Simulation summary

- V₆F₁₃ [P-1]: HSE06 calculated least direct gap 0.37 eV
- Rb2TlBiBr6 [P21/c]: r2SCAN+rVV10 nearest neighbours (Bi–Br) 2.85 Å, nearest neighbours (Tl–Br) 3.18 Å, nearest neighbours (Rb–Br) 3.40 Å
- Ga₃CrMg₂ [Cmcm]: r2SCAN plasma frequency 3.54 eV, rms Fermi velocity 5.67 ×10⁵ m/s, resistivity times mean free path 23.7 ×10⁻¹⁶ Ω m², lowest plasma frequency 1.59 eV, highest plasma frequency 4.73 eV, resistivity times mean free path along best axis 14.3 ×10⁻¹⁶ Ω m²
- PbC₁₀N₂H₈Br₂ [C2/m]: HSE06 calculated least direct gap 3.16 eV, calculated band gap with spin-orbit coupling 2.97 eV, calculated least direct gap with spin-orbit coupling 3.10 eV
- RuLiNa₂F₆ [P2₁/c]: r2SCAN shifted to the HSE06 gap refractive index at long wavelengths 1.52, electronic permittivity 2.32, refractive index at 589 nm 1.54, birefringence at long wavelengths 0.015, birefringence at 589 nm 0.018, Abbe number 38
- PuHgI₂ [R3m]: HSE06 calculated gap of one spin 2.81 eV
- Fe₉YLa₂ [R-3m]: r2SCAN formation energy 0.10 eV/atom
- Dy₂CoS₂O₁₄Te₂ [P-1]: r2SCAN+U shear modulus 30.6 GPa, Young's modulus 76.3 GPa, Poisson ratio 0.25, density 5.40 g/cm³, hydrostatic bulk modulus 45.0 GPa, universal anisotropy index 1.7